{"formula": "KLaZr2O6", "sg": "P4/mmm, no. 123", "xc": "PBE", "bulk elastic modulus [GPa]": 155}